First-principles data

Calculations on Cd5Hg3S8 (P3m1, #156) (ε_biax = -1% in the (0001) plane) with Stillinger-Weber (force field) (remark: without LO-TO splitting) yield a highest zone-center phonon of 383 cm-1. With PET-OMAD-S (machine-learned potential), we obtain for LaSc2Ga3 (P4/mmm, #123) (ε_biax = +0.8% in the (001) plane) (remark: without LO-TO splitting) a highest zone-center phonon of 215 cm-1. With DFT-r2SCAN, we obtain for Ba3Lu2O6 (I4/mmm, #139) (remark: without LO-TO splitting) a highest zone-center phonon of 579 cm-1. With PET-OMAD-S (machine-learned potential), we obtain for anti-Ruddlesden–Popper Ca4As2O (remark: without LO-TO splitting) a highest zone-center phonon of 428 cm-1. Calculations on AgPbAlTe3 (Cm) with DFT-r2SCAN (remark: without LO-TO splitting) yield a highest zone-center phonon of 317 cm-1. With EAM (force field), we obtain for CoNi2Cu (R-3m, #166) (remark: without LO-TO splitting) a highest zone-center phonon of 312 cm-1. Calculations on NbRuIrCo (Pmmm) (at 3 GPa) with DFT-HSE06 (remark: without LO-TO splitting) yield a highest zone-center phonon of 234 cm-1. With PET-MAD-S 1.6+D3(BJ) (machine-learned potential), we obtain for InAlGa2TeSe3 (Cm, #8) (ε_biax = +0.8% in the (100) plane) (remark: without LO-TO splitting) a highest zone-center phonon of 374 cm-1. Calculations on MgVO3 (Cmcm, #63) (-2% [001] uniaxial strain) with DFT-r2SCAN (remark: without LO-TO splitting) yield a highest zone-center phonon of 993 cm-1. Calculations on C16 Zr2Ni (+2.25% [110] uniaxial strain) with EAM (force field) (remark: without LO-TO splitting) yield a highest zone-center phonon of 263 cm-1. Calculations on TlYTe2 (R3m, #160) with DFT-r2SCAN (remark: without LO-TO splitting) yield a highest zone-center phonon of 174 cm-1. With DFT-PBEsol, we obtain for Na3AuSe2 (R-3c, #167) (remark: without LO-TO splitting) a highest zone-center phonon of 248 cm-1. With HSE06+D3(BJ), we obtain for TiAs2O6H2 (P-3, #147) (remark: without LO-TO splitting) a highest zone-center phonon of 2345 cm-1. Calculations on AgBiOSe (P4/nmm, #129) (ε_biax = +3% in the (110) plane) with SevenNet-l3i5+D3(BJ) (machine-learned potential) (remark: without LO-TO splitting) yield a highest zone-center phonon of 441 cm-1. Calculations on V3Te (Pm-3m, #221) with DFT-PBEsol (remark: without LO-TO splitting) yield a highest zone-center phonon of 281 cm-1. With PET-OMat-S (machine-learned potential), we obtain for Mo2Ru3Ag2Rh (Amm2, #38) (remark: without LO-TO splitting) a highest zone-center phonon of 225 cm-1.